Computed values

With transition-state theory on rev-vdW-DF2//r²SCAN+rVV10 (no better than guessing on published processes), we obtain for the initial uptake of bis(ethylcyclopentadienyl)ruthenium after the inhibitor 1,3-dimethylimidazol-2-ylidene (100 Pa; a layer with a one-molecule gap in each cell wherever it stays) on clean Cu(111) vs. SiOCH modelled as methylated a-SiO2 with 2.8 Si-CH3/nm² and 1.4 OH/nm² (p_precursor = 10 Pa) (remark: this method missed its lab check on sticking probabilities; first steps on ideal surfaces, not a film's selectivity; one patch of a glass that a learned potential made; the limits are for a further step that takes 1 s or no time; the slab may have a lower form; this approach missed its lab check on selectivity; uptake on Cu(111) is rough; uptake on SiOCH may be too high) a lower bound on the base-10 logarithm of the uptake rate on Cu(111) relative to SiOCH at 150 °C of 3.1 and an upper bound of log_10(r_Cu(111)/r_SiOCH), r = uptake rate, at 150 °C of 6.0.